* monoclinic CaTiF5 [C2/c], (110) surface plane, top layer F, then F and F, from the bulk band edges: HSE06 ionization potential 7.79 eV
* Sr2ZnHfS5 [Cmc21], (130) surface, ending in S over S and S, from the bulk band edges: r2SCAN ionization potential 5.81 eV
* triclinic Rb2Li2GeO4 [P-1], (001) surface plane, top layer Rb, then O, from the bulk band edges: HSE06 ionization potential 4.45 eV
* monoclinic CsOH·3H2O [P21/c], (100) surface plane, top layer half a plane of H, then half a plane of O, half a plane of H and 2 H, from the bulk band edges: HSE06 ionization potential 7.61 eV
* orthorhombic HZO (HfZrO4) [Cmmm], (010) surface plane, top layer O, then HfZrO2, from the bulk band edges: r2SCAN ionization potential 7.74 eV
* monoclinic LaY7O12 [C2/c], (110) surface plane, top layer YO2, then O, from the bulk band edges: r2SCAN ionization potential 4.70 eV
* monoclinic Na2CrO4·4H2O [P21/c], (001) surface plane, top layer half a plane of Na, then H, O, O, H, NaOH, O2H2, OH, H, H, 2 O, Cr, Cr, 2 O, H, H, OH, O2H2, NaOH, H, O, O, H, 2 Na and H, from the bulk band edges: r2SCAN ionization potential 6.59 eV
* Cu2InGaSe4 [I-4], (101) surface, ending in Cu over Se and Cu, from the bulk band edges: HSE06 ionization potential 5.63 eV
* orthorhombic La3GaOS5 [Pnma], (101) surface plane, top layer LaGaS2, then S, from the bulk band edges: r2SCAN ionization potential 5.80 eV
* Ag2In2SeS3 [C2], (001) surface, ending in Ag over Se, from the bulk band edges: r2SCAN+rVV10 ionization potential 5.67 eV
* orthorhombic gadolinium aluminate (GdAlO3) [Imma], (001) surface plane, top layer half a plane of O, then O, from the bulk band edges: r2SCAN ionization potential 7.19 eV
* tetragonal CuAuAl2Te4 [I-4], (102) surface plane, top layer CuAuAl2Te3, then Te, from the bulk band edges: r2SCAN+rVV10 ionization potential 5.19 eV
* tetragonal Ti3Ni4Sb4 [I-42m], (101) surface plane, top layer half a plane of Sb, then Ni, from the bulk band edges: HSE06 ionization potential 4.75 eV
* β-sodium aluminate, (100) surface plane, top layer O, then NaAl, from the bulk band edges: HSE06 ionization potential 7.15 eV
* rhombohedral BaTi4(PO4)6 [R-3], (10-11) surface plane, top layer O, then O, PO2 and Ti, from the bulk band edges: HSE06 ionization potential 11.23 eV
* rhombohedral Cu3TaTe3Se [R3m], (11-20) surface plane, top layer Te, then half a plane of Cu and CuTaTeSe, from the bulk band edges: r2SCAN+rVV10 ionization potential 4.58 eV
* monoclinic MgZn7O8 [Cm], (021) surface plane, top layer Zn4O4, then MgZn3O4, from the bulk band edges: r2SCAN ionization potential 6.26 eV
* Ba3SiS5 [Pnma], (011) surface, ending in S over Ba, from the bulk band edges: HSE06 ionization potential 4.66 eV
* rhombohedral lithium bifluoride (LiHF2) [R-3m], (11-20) surface plane, top layer LiHF2, then LiHF2, from the bulk band edges: HSE06 ionization potential 10.48 eV
* rhombohedral HgCdSeS [R3m], (01-18) surface plane, top layer CdS (out of HgCdSeS), then HgCdSeS, from the bulk band edges: HSE06 ionization potential 6.09 eV
* rhombohedral NiPtF6 [R-3], (10-14) surface plane, top layer half a plane of F, then half a plane of F and NiPtF2, from the bulk band edges: HSE06 ionization potential 10.37 eV
* rhombohedral cerium scandium borate (CeSc3(BO3)4) [R32], (01-12) surface plane, top layer half a plane of O, then ScB, half a plane of O and O, from the bulk band edges: r2SCAN+U ionization potential 4.60 eV
* rhombohedral In3AlO6 [R-3], (11-20) surface plane, top layer half a plane of O, then O and 2 In, from the bulk band edges: r2SCAN ionization potential 6.87 eV
* tetragonal spinel copper chromite, (110) surface plane, top layer 2 O, then 2 Cr, from the bulk band edges: HSE06 ionization potential 6.24 eV